First-principles data

Crystal  Space group  Method  Remark  Mixing enthalpy with respect to Fm-3m PbS and Fm-3m PbTe [meV atom⁻¹]
Pb2TeS  P4/mmm  PW91  doubtful: it includes the strain energy of another functional's geometry  83.54